Computed values

Calculations on Ta₃ZrSi₄Te₄ (space group I4mm) (biaxial ε∥ = -1.2%, (001) plane) with rVV10 yield a volume per atom of 21.8 Å³/atom.

Calculations on MgHg₂Se₂Te (space group Immm) with r2SCAN yield a volume per atom of 24.5 Å³/atom.